DFT results

r²SCAN+rVV10 gives monoclinic Sc₂GeTe₄ (C2/m, No. 12) an average QTAIM atomic volume of Sc of 11.9 Å^3, an average QTAIM atomic volume of Ge of 19.8 Å^3 and an average QTAIM atomic volume of Te of 40.7 Å^3.
DFT (r2SCAN) predicts that monoclinic barium indium fluoride (BaInF₅) (P2₁/c, No. 14) has an average QTAIM atomic volume of Ba of 23.8 Å^3, an average QTAIM atomic volume of In of 11.4 Å^3 and an average QTAIM atomic volume of F of 15.6 Å^3.
DFT (r2SCAN) gives triclinic YPd₄Au₇ intermetallic (P-1, No. 2) an average QTAIM atomic volume of Y of 13.0 Å^3, an average QTAIM atomic volume of Pd of 16.3 Å^3 and an average QTAIM atomic volume of Au of 18.4 Å^3.
DFT (r2SCAN) gives tetragonal Y₃MgAg₂ intermetallic (P4/mmm, No. 123) an average QTAIM atomic volume of Y of 19.3 Å^3, an average QTAIM atomic volume of Mg of 28.5 Å^3 and an average QTAIM atomic volume of Ag of 32.3 Å^3.
DFT (r2SCAN) predicts that orthorhombic CaMg₆Al intermetallic (Amm2, No. 38) has an average QTAIM atomic volume of Ca of 15.8 Å^3, an average QTAIM atomic volume of Mg of 21.5 Å^3 and an average QTAIM atomic volume of Al of 45.9 Å^3.
r²SCAN+U+rVV10 predicts that tetragonal potassium copper chloride (K₃CuCl₅) (I422, No. 97) has an average QTAIM atomic volume of K of 21.0 Å^3, an average QTAIM atomic volume of Cu of 13.2 Å^3 and an average QTAIM atomic volume of Cl of 33.2 Å^3.
DFT (r2SCAN) predicts that triclinic BiLaSrBaO₆ (P-1, No. 2) has an average QTAIM atomic volume of Ba of 23.6 Å^3, an average QTAIM atomic volume of Sr of 18.0 Å^3, an average QTAIM atomic volume of La of 18.1 Å^3, an average QTAIM atomic volume of Bi of 12.6 Å^3 and an average QTAIM atomic volume of O of 15.5 Å^3.
r²SCAN+rVV10 predicts that monoclinic Sr₈IrAu₂ intermetallic (C2/m, No. 12) has an average QTAIM atomic volume of Sr of 38.4 Å^3, an average QTAIM atomic volume of Ir of 54.6 Å^3 and an average QTAIM atomic volume of Au of 51.5 Å^3.
DFT (r2SCAN) gives lawsonite (CaAl₂Si₂O₇(OH)₂·H₂O) (Cmcm, No. 63) an average QTAIM atomic volume of Ca of 12.2 Å^3, an average QTAIM atomic volume of Al of 3.2 Å^3, an average QTAIM atomic volume of H of 1.5 Å^3, an average QTAIM atomic volume of Si of 2.8 Å^3 and an average QTAIM atomic volume of O of 13.9 Å^3.
r²SCAN+rVV10 gives BaAu3As3 (Pm-3n) an average QTAIM atomic volume of Ba of 30.4 Å^3, an average QTAIM atomic volume of Au of 26.5 Å^3 and an average QTAIM atomic volume of As of 22.5 Å^3.
DFT (r2SCAN) gives tetragonal calcium magnesium zinc germanide (Ca₂MgZn₃Ge₄) (P-4m2, No. 115) an average QTAIM atomic volume of Ca of 14.8 Å^3, an average QTAIM atomic volume of Mg of 6.4 Å^3, an average QTAIM atomic volume of Zn of 17.4 Å^3 and an average QTAIM atomic volume of Ge of 27.5 Å^3.
r²SCAN+rVV10 gives La4ZnTe3 (Cmmm) an average QTAIM atomic volume of La of 25.4 Å^3, an average QTAIM atomic volume of Zn of 36.2 Å^3 and an average QTAIM atomic volume of Te of 42.2 Å^3.
DFT (r2SCAN) predicts that GaOF (P21/c) has an average QTAIM atomic volume of Ga of 7.8 Å^3, an average QTAIM atomic volume of O of 14.1 Å^3 and an average QTAIM atomic volume of F of 13.3 Å^3.
r²SCAN+U predicts that hexagonal barium iron platinum oxide (Ba₃Fe₂PtO₉) (P6₃mc, No. 186) has an average QTAIM atomic volume of Ba of 21.3 Å^3, an average QTAIM atomic volume of Fe of 7.1 Å^3, an average QTAIM atomic volume of Pt of 11.7 Å^3 and an average QTAIM atomic volume of O of 12.1 Å^3.
DFT (r2SCAN) predicts that orthorhombic cesium potassium gold oxide (CsK₂AuO₂) (Pnma, No. 62) has an average QTAIM atomic volume of Cs of 35.5 Å^3, an average QTAIM atomic volume of K of 20.2 Å^3, an average QTAIM atomic volume of Au of 32.6 Å^3 and an average QTAIM atomic volume of O of 17.2 Å^3.
r²SCAN+rVV10 predicts that CsInPuSe3 (P21/m) has an average QTAIM atomic volume of Cs of 38.3 Å^3, an average QTAIM atomic volume of In of 24.0 Å^3, an average QTAIM atomic volume of Pu of 20.9 Å^3 and an average QTAIM atomic volume of Se of 38.0 Å^3.